Within DFT-r2SCAN, VCo5Al4 (#123) is found to have a main component V_zz of the EFG tensor at V of 2.22 ×10²¹ V/m², an asymmetry parameter η of the V EFG tensor of 0.22, a magnitude of the V quadrupole coupling constant of 2.80 MHz and a highest nuclear quadrupole resonance frequency of vanadium of 0.596 MHz.
Within r²SCAN+rVV10, KAuBr2 (#166) is found to have a main component V_zz of the EFG tensor at K of 0.74 ×10²¹ V/m², an asymmetry parameter η of the K EFG tensor of 0.00, a magnitude of the K quadrupole coupling constant of 1.08 MHz, a highest nuclear quadrupole resonance frequency of potassium of 0.539 MHz, a main component V_zz of the EFG tensor at Br of 34.5 ×10²¹ V/m² and an asymmetry parameter η of the Br EFG tensor of 0.00.
CaCuO2 (#63) was studied in r²SCAN+U, where its main component V_zz of the EFG tensor at Ca equals -1.80 ×10²¹ V/m², its asymmetry parameter η of the Ca EFG tensor equals 0.16, its magnitude of the Ca quadrupole coupling constant equals 1.78 MHz, its highest nuclear quadrupole resonance frequency of calcium equals 0.381 MHz, its main component V_zz of the EFG tensor at Cu equals -2.63 ×10²¹ V/m² and its asymmetry parameter η of the Cu EFG tensor equals 0.63.
Within r²SCAN+rVV10, Rb2MnTiS4 (#70) is found to have a main component V_zz of the EFG tensor at Rb of 3.26 ×10²¹ V/m², an asymmetry parameter η of the Rb EFG tensor of 0.44, a magnitude of the Rb quadrupole coupling constant of 10.5 MHz, a highest nuclear quadrupole resonance frequency of rubidium of 5.42 MHz, a main component V_zz of the EFG tensor at Mn of -3.91 ×10²¹ V/m² and an asymmetry parameter η of the Mn EFG tensor of 0.35.
Within r²SCAN+rVV10, ordered NbTe0.5Se1.5 (#156) is found to have a main component V_zz of the EFG tensor at Te of -17.1 ×10²¹ V/m² and an asymmetry parameter η of the Te EFG tensor of 0.00.
Fe2Zn11 (I-43m) was studied in DFT-r2SCAN, where its main component V_zz of the EFG tensor at Fe equals 2.77 ×10²¹ V/m² and its asymmetry parameter η of the Fe EFG tensor equals 0.00.
Na3CrO4 (#4) was studied in r²SCAN+U, where its main component V_zz of the EFG tensor at Cr equals 9.09 ×10²¹ V/m², its asymmetry parameter η of the Cr EFG tensor equals 0.58, its magnitude of the Cr quadrupole coupling constant equals 33.0 MHz and its highest nuclear quadrupole resonance frequency of chromium equals 17.4 MHz.
HgGeI2 (R3m) was studied in r²SCAN+rVV10, where its main component V_zz of the EFG tensor at Ge equals 0.54 ×10²¹ V/m², its asymmetry parameter η of the Ge EFG tensor equals 0.00, its magnitude of the Ge quadrupole coupling constant equals 2.56 MHz and its highest nuclear quadrupole resonance frequency of germanium equals 0.427 MHz.
Within DFT-r2SCAN, MnCu4Al (#65) is found to have a main component V_zz of the EFG tensor at Mn of -0.84 ×10²¹ V/m², an asymmetry parameter η of the Mn EFG tensor of 0.65, a magnitude of the Mn quadrupole coupling constant of 6.69 MHz, a highest nuclear quadrupole resonance frequency of manganese of 1.87 MHz, a main component V_zz of the EFG tensor at Al of -0.23 ×10²¹ V/m² and an asymmetry parameter η of the Al EFG tensor of 0.89.
ordered TiFeRuGa0.5Al0.5 (#115) was studied in DFT-r2SCAN, where its main component V_zz of the EFG tensor at Fe equals -5.54 ×10²¹ V/m², its asymmetry parameter η of the Fe EFG tensor equals 0.90, its main component V_zz of the EFG tensor at Ru equals 0.82 ×10²¹ V/m², its asymmetry parameter η of the Ru EFG tensor equals 0.15, its magnitude of the Ru quadrupole coupling constant equals 9.07 MHz and its highest nuclear quadrupole resonance frequency of ruthenium equals 2.71 MHz.
Within DFT-r2SCAN, YZn2Ge (#123) is found to have a main component V_zz of the EFG tensor at Ge of 16.1 ×10²¹ V/m², an asymmetry parameter η of the Ge EFG tensor of 0.00, a magnitude of the Ge quadrupole coupling constant of 76.2 MHz and a highest nuclear quadrupole resonance frequency of germanium of 12.7 MHz.
CaMg4Sn5 (P4/mmm) was studied in DFT-r2SCAN, where its main component V_zz of the EFG tensor at Ca equals -0.65 ×10²¹ V/m², its asymmetry parameter η of the Ca EFG tensor equals 0.00, its magnitude of the Ca quadrupole coupling constant equals 0.639 MHz and its highest nuclear quadrupole resonance frequency of calcium equals 0.137 MHz.
Within DFT-r2SCAN, YHf2Ni9 (R-3m) is found to have a main component V_zz of the EFG tensor at Y of 5.38 ×10²¹ V/m², an asymmetry parameter η of the Y EFG tensor of 0.00, a main component V_zz of the EFG tensor at Hf of 5.45 ×10²¹ V/m², an asymmetry parameter η of the Hf EFG tensor of 0.00, a magnitude of the Hf quadrupole coupling constant of 444 MHz and a highest nuclear quadrupole resonance frequency of hafnium of 95.2 MHz.
YPd2P2 (#129) was studied in DFT-r2SCAN, where its main component V_zz of the EFG tensor at Y equals -1.17 ×10²¹ V/m² and its asymmetry parameter η of the Y EFG tensor equals 0.00.
CaSc2O4 (#62) was studied in DFT-r2SCAN, where its main component V_zz of the EFG tensor at Ca equals 0.70 ×10²¹ V/m², its asymmetry parameter η of the Ca EFG tensor equals 1, its magnitude of the Ca quadrupole coupling constant equals 0.688 MHz and its highest nuclear quadrupole resonance frequency of calcium equals 0.132 MHz.
WMo3 (R-3m) was studied in DFT-r2SCAN, where its main component V_zz of the EFG tensor at W equals -3.75 ×10²¹ V/m², its asymmetry parameter η of the W EFG tensor equals 0.00, its main component V_zz of the EFG tensor at Mo equals -1.56 ×10²¹ V/m², its asymmetry parameter η of the Mo EFG tensor equals 0.17, its magnitude of the Mo quadrupole coupling constant equals 0.827 MHz and its highest nuclear quadrupole resonance frequency of molybdenum equals 0.247 MHz.
Y4Ni3Rh (#25) was studied in DFT-r2SCAN, where its main component V_zz of the EFG tensor at Rh equals 4.83 ×10²¹ V/m² and its asymmetry parameter η of the Rh EFG tensor equals 0.08.
NH4BH4 (#28) was studied in r²SCAN+rVV10, where its main component V_zz of the EFG tensor at N equals -0.197 ×10²¹ V/m², its asymmetry parameter η of the N EFG tensor equals 0.94, its magnitude of the N quadrupole coupling constant equals 0.097 MHz, its highest nuclear quadrupole resonance frequency of nitrogen equals 0.096 MHz, its main component V_zz of the EFG tensor at B equals 0.112 ×10²¹ V/m² and its asymmetry parameter η of the B EFG tensor equals 0.95.
Within DFT-r2SCAN, BaYb(CN2)Cl2 (Cm) is found to have a main component V_zz of the EFG tensor at Ba of -4.34 ×10²¹ V/m², an asymmetry parameter η of the Ba EFG tensor of 0.60, a magnitude of the Ba quadrupole coupling constant of 24.8 MHz, a highest nuclear quadrupole resonance frequency of barium of 13.1 MHz, a main component V_zz of the EFG tensor at C of -4.10 ×10²¹ V/m² and an asymmetry parameter η of the C EFG tensor of 0.04.
Nb5Ir4Ga (#123) was studied in DFT-r2SCAN, where its main component V_zz of the EFG tensor at Ga equals -8.94 ×10²¹ V/m², its asymmetry parameter η of the Ga EFG tensor equals 0.00, its magnitude of the Ga quadrupole coupling constant equals 37.0 MHz and its highest nuclear quadrupole resonance frequency of gallium equals 18.5 MHz.
CrGe2F6 (#15) was studied in r²SCAN+U+rVV10, where its main component V_zz of the EFG tensor at Cr equals 8.64 ×10²¹ V/m², its asymmetry parameter η of the Cr EFG tensor equals 0.12, its magnitude of the Cr quadrupole coupling constant equals 31.3 MHz, its highest nuclear quadrupole resonance frequency of chromium equals 15.7 MHz, its main component V_zz of the EFG tensor at Ge equals -19.6 ×10²¹ V/m² and its asymmetry parameter η of the Ge EFG tensor equals 0.63.
RbAcSn2Cl8 (#2) was studied in r²SCAN+rVV10, where its main component V_zz of the EFG tensor at Rb equals 4.05 ×10²¹ V/m², its asymmetry parameter η of the Rb EFG tensor equals 0.90, its magnitude of the Rb quadrupole coupling constant equals 13.1 MHz, its highest nuclear quadrupole resonance frequency of rubidium equals 7.37 MHz, its main component V_zz of the EFG tensor at Ac equals 28.1 ×10²¹ V/m² and its asymmetry parameter η of the Ac EFG tensor equals 0.92.
Within r²SCAN+rVV10, CsRbGeSe2S (C2/m) is found to have a main component V_zz of the EFG tensor at S of -14.6 ×10²¹ V/m², an asymmetry parameter η of the S EFG tensor of 0.52, a magnitude of the S quadrupole coupling constant of 24.5 MHz and a highest nuclear quadrupole resonance frequency of sulfur of 12.8 MHz.
Bi2InO4Br (#123) was studied in DFT-r2SCAN, where its main component V_zz of the EFG tensor at Br equals 6.28 ×10²¹ V/m², its asymmetry parameter η of the Br EFG tensor equals 0.00, its magnitude of the Br quadrupole coupling constant equals 46.9 MHz and its highest nuclear quadrupole resonance frequency of bromine equals 23.4 MHz.